Computed values

DFT (r2SCAN) predicts that Sc2CoIn in P4/mmm has a formation energy of -0.47 eV per atom.

DFT (r2SCAN) predicts that Mn4Nd6P4O7 in #115 has a formation energy of -2.46 eV per atom.